Calculated properties

## In₃GaO₆ [No. 146], (0001) plane strained biaxially by -1.5%
DFT-PBEsol results
remark: doubtful
m_h* (harmonic average over directions): 1.505 mₑ